Computed values

When tetragonal barium titanium oxide (space group P4mm, #99) is calculated with GGA-PBE, the lowest zone-centre optic mode frequency (negative when imaginary) is -132.9 1/cm, the average ε∞ is 5.829, the direction-averaged n(0) is 2.414 and the extraordinary minus ordinary refractive index is -0.223. Measurements on BaTiO3 (P4mm) find an electronic permittivity of 5.76 (approximate, square of visible refractive index 2.4), a refractive index of 2.4 (average index) and a size of the birefringence of 0.097 (single crystal, at 450 nm).